crystal; symmetry; theory; remark; mixing energy relative to Ga4TeSe3 and Ga4TeS3 in the P3m1 structure [meV per atom]
trigonal Ga4TeSe2S; P3m1, #156; r2SCAN+D4; doubtful: it includes the strain energy of another functional's geometry; 4.849